Simulation summary

Within r2SCAN ΔSCF on r2SCAN+rVV10 geometries, a Br atom (bonded to Hf, and to Hf of the surface) of intact adsorbed HfBr4 on a-HfO2 (6.7 OH/nm²) (coverage 0.84 per nm²) (remark: its lab check passed, but had no case like this; one small patch, and a learned potential made the glass) is found to have a BE(Br 3d5/2) relative to E_vac of the surface prior to adsorption (single-line experimental calibration) of 73.31 eV.

Within RPBE ΔSCF on r2SCAN+rVV10 geometries, a Br atom (bonded to Hf, and to Mo of the surface; one of 2 alike) of intact adsorbed HfBr4 on clean Mo(110) surface (coverage 0.89 per nm²) (remark: its lab check passed, but had no case like this; partly dissociated, with a bond stretched by over 18%) is found to have a Br 3d5/2 core-level binding energy (CLBE, Fermi-level reference, aligned to one measured peak) of 69.57 eV.

Within r2SCAN ΔSCF on r2SCAN+rVV10 geometries, a Br atom (bonded to H, and to Ir of the surface; donating an H bond to O) of intact adsorbed HBr on Ir(111), with a quarter layer of O in fcc hollows (2×2) (coverage 0.98 per nm²) (remark: at best metastable, as a reacted form is lower) is found to have a Br 3d5/2 core-level binding energy (CLBE, Fermi-level reference, aligned to one measured peak) of 70.23 eV.

A Br atom (bonded to Zr, and to Cu of the surface; one of 2 alike) of intact adsorbed ZrBr4 on bare Cu(111) (coverage 1.14 per nm²) was studied in RPBE ΔSCF on r2SCAN+rVV10 geometries (remark: its lab check passed, but had no case like this), where its Br 3d5/2 core-level binding energy (CLBE, Fermi-level reference, aligned to one measured peak) equals 68.99 eV.

A Br atom (bonded to 3 Ru of the surface; one of 2 alike) of reacted SiBr4 (split into Br2Si (on O and Ru) and 2 × Br (on Ru)) on Ru(0001) with a quarter monolayer of atomic oxygen adsorbed at hcp hollows in a (2×2) arrangement (coverage 0.99 per nm²) was studied in r2SCAN ΔSCF on r2SCAN+rVV10 geometries (remark: its lab check passed, but had no case like this; other products may be lower), where its Br 3d5/2 core-level binding energy (CLBE, Fermi-level reference, aligned to one measured peak) equals 68.91 eV.

Within r2SCAN ΔSCF on r2SCAN+rVV10 geometries, a Br atom (bonded to Hf; one of 4 alike) of intact adsorbed HfBr4 on OH/H-terminated Si(100)-(2×1) (one of each per dimer, all OH on the same side of the dimer row) (coverage 0.85 per nm²) (remark: its lab check passed, but had no case like this) is found to have a BE(Br 3d5/2) relative to E_vac of the surface prior to adsorption (single-line experimental calibration) of 74.05 eV.

Within r2SCAN ΔSCF on r2SCAN+rVV10 geometries, a Br atom (no bond to the surface; accepting 3 H bonds from O) of reacted HBr (split into Br (with no bond to the surface) and H (on O)) on hydroxyl-covered (0001) face of alpha-Al2O3 bearing 15.3 bridged OH groups per square nanometre (coverage 0.73 per nm²) (remark: its lab check passed, but had no case like this; other products may be lower) is found to have a BE(Br 3d5/2) relative to E_vac of the surface prior to adsorption (single-line experimental calibration) of 72.12 eV.

Within HSE06 ΔSCF on r2SCAN+rVV10 geometries, a Br atom (bonded to Si of the surface) of reacted HBr (split into Br (on Si) and H (on N)) on pristine β-Si3N4(0001) (coverage 0.67 per nm²) (remark: its lab check passed, but had no case like this; the surface is metastable, as it has a lower form; other products may be lower) is found to have a BE(Br 3d5/2) relative to E_vac of the surface prior to adsorption (single-line experimental calibration) of 74.99 eV.